First-principles data

At the DFT (PBEsol) level, a neutral Mg-on-Ge antisite in Mg2ScGe (P4/mmm) (32-atom cell, from the pure elements) shows a formation energy of 1.66 eV.

According to r2SCAN+rVV10, a neutral Nb_Ni center in Nb2Ni3Si Laves phase (36-atom supercell, referenced to the pure elements) (remark: doubtful: it includes the strain energy of another functional's geometry) has a formation energy of 0.68 eV.

According to r2SCAN+D3(BJ), a neutral V_N center (next to 1 Ga and 5 Sc) in Sc3GaN4 (C2/m, no. 12) (32-atom supercell, referenced to the pure elements) has a formation energy of 3.93 eV.

According to DFT (PBEsol), a neutral In_Ga center (site 1 of 6) in InGa6Sb7 (P1, no. 1) (28-atom supercell, referenced to the pure elements) has a formation energy of 0.18 eV.

At the HSE06 hybrid DFT level, a neutral V_Sn center in BaSrZn2Sn2 (P-3m1, no. 164) (24-atom supercell, referenced to the pure elements) (remark: doubtful: it includes the strain energy of another functional's geometry) shows a formation energy of 2.47 eV.

At the rVV10 level, a neutral V_Mo center (site 1 of 3) in TaMo3Se4Te4 (Cm, no. 8) (24-atom supercell, referenced to the pure elements) shows a formation energy of 3.07 eV.

According to r2SCAN meta-GGA, a neutral V_Ca center (site 3 of 3) in Ca4NBiSe (Cmcm, no. 63) (28-atom supercell, referenced to the pure elements) has a formation energy of 4.13 eV.

At the PET-OMat-S (machine-learned potential) level, a neutral V_Sr center in Sr2PtH6 (Cmce, no. 64) (36-atom supercell, referenced to the pure elements) shows a formation energy of 4.81 eV.

According to r2SCAN meta-GGA, a neutral Ga_Pt center (4-fold site) in Ca2Pt3CuGa4 (P-4m2, no. 115) (30-atom supercell, referenced to the pure elements) has a formation energy of 1.04 eV.

At the r2SCAN+SOC level, a neutral V_Zn center (site 1 of 3) in Cd3Zn3S4Te2 (Cm, no. 8) (36-atom supercell, referenced to the pure elements) (remark: doubtful: it includes the strain energy of another functional's geometry) shows a formation energy of 2.03 eV.

According to HSE06 hybrid DFT, a neutral Mo_Al center (next to 4 Al, 2 Mo, 2 Nb and 4 Ni) in NbMoNi2Al4 (P-4m2, no. 115) (32-atom supercell, referenced to the pure elements) (remark: doubtful: it includes the strain energy of another functional's geometry) has a formation energy of 0.92 eV.

According to r2SCAN meta-GGA, a neutral Al_Co center (site 3 of 3) in TaMoCo5Al (Amm2, no. 38) (32-atom supercell, referenced to the pure elements) has a formation energy of -0.11 eV.

According to DFT (PBEsol), a neutral V_Zn center in YRuZn2 (I4/mmm, no. 139) (32-atom supercell, referenced to the pure elements) has a formation energy of 0.87 eV.

At the r2SCAN meta-GGA level, a neutral Cl_As center (site 1 of 2) in Ba4As2ClI (P2/m, no. 10) (32-atom supercell, referenced to the pure elements) shows a formation energy of -0.63 eV.

According to r2SCAN meta-GGA, a neutral V_Cu center in Ba2AgCu (R3m, no. 160) (28-atom supercell, referenced to the pure elements) has a formation energy of 0.27 eV.

At the rVV10 level, a neutral V_S center in Zr3SSe5 (P3m1, no. 156) (36-atom supercell, referenced to the pure elements) shows a formation energy of 4.01 eV.

At the HSE06 hybrid DFT level, a neutral S_Te center in Cd2HgS2Te (Imm2, no. 44) (30-atom supercell, referenced to the pure elements) (remark: doubtful: it includes the strain energy of another functional's geometry) shows a formation energy of -0.13 eV.

At the r2SCAN meta-GGA level, a neutral V_Sn center in Ti2Ni2Sn (P42/mnm, no. 136) (40-atom supercell, referenced to the pure elements) shows a formation energy of 3.39 eV.

At the DFT (PBEsol) level, a neutral V_Ni center in Ti2RhNiSb2 (R3m, no. 160) (24-atom supercell, referenced to the pure elements) shows a formation energy of 1.04 eV.

At the SevenNet-0 (machine-learned potential) level, a neutral Cu_i center in HfSn3O8 (P2, no. 3) (24-atom supercell, referenced to the pure elements) (remark: doubtful) shows a formation energy of 3.45 eV.

According to r2SCAN meta-GGA, a neutral Cu_i center in InCr4CoSe8 (F-43m, no. 216) (28-atom supercell, referenced to the pure elements) (remark: doubtful: it includes the strain energy of another functional's geometry) has a formation energy of 1.41 eV.

At the DFT (PBEsol) level, a neutral Sb vacancy in Zr2Sb (I4/mmm) (30-atom cell, Zr-rich) shows a formation energy of 2.28 eV.

At the optB88-vdW level, a neutral S-on-Se antisite in YAgSSe (Cmm2) (32-atom cell, from the pure elements) (remark: doubtful: it includes the strain energy of another functional's geometry) shows a formation energy of -0.54 eV.

At the HSE06 hybrid DFT level, a neutral V_Te center (site 2 of 5) in Zn6STe5 (Pm, no. 6) (24-atom supercell, referenced to the pure elements) (remark: doubtful: it includes the strain energy of another functional's geometry) shows a formation energy of 3.30 eV.

According to r2SCAN meta-GGA, a neutral In interstitial in MgCdIn4O8 (R3m) (28-atom cell, from the pure elements) has a formation energy of 4.37 eV.

At the r2SCAN meta-GGA level, a neutral Sc vacancy in YScO2 (R-3m) (28-atom cell, from the pure elements) shows a formation energy of 2.68 eV.

At the mBEEF level, a neutral V_Pt center (site 4 of 4) in Pt9AuCu2 (P4/mmm, no. 123) (48-atom supercell, referenced to the pure elements) (remark: doubtful: it includes the strain energy of another functional's geometry) shows a formation energy of 1.30 eV.

According to HSE06 hybrid DFT, a neutral Au-on-Cu antisite (next to 12 Cu) in AuCu7 (Fm-3m) (32-atom cell, Cu-rich) (remark: doubtful: it includes the strain energy of another functional's geometry) has a formation energy of -0.14 eV.

According to DFT (PBEsol), a neutral Ar_i center in Ba2CuSi2O7 (C2/c, no. 15) (24-atom supercell, referenced to the pure elements) (remark: doubtful: two programs disagree under PBEsol) has a formation energy of 1.90 eV.

According to r2SCAN meta-GGA, a neutral V_Y center (4-fold site) in Y4RuIr (C2/c, no. 15) (24-atom supercell, referenced to the pure elements) has a formation energy of 2.22 eV.

According to DFT (PBEsol), a neutral Ga vacancy (site 2 of 6) in Ga6Al2As3Sb5 (Pm) (32-atom cell, from the pure elements) (remark: doubtful) has a formation energy of 1.99 eV.

At the HSE06 hybrid DFT level, a neutral V_K center (11-fold site) in K2AuAsS4 (P21/m, no. 11) (32-atom supercell, referenced to the pure elements) (remark: doubtful: it includes the strain energy of another functional's geometry) shows a formation energy of 4.30 eV.